Computed values

Calculations on Mn$_2$V$_2$O$_7$ [C2/c] with DFT-r2SCAN yield an average Mn-site bond length (5 nearest neighbors) of 2.065 angstrom.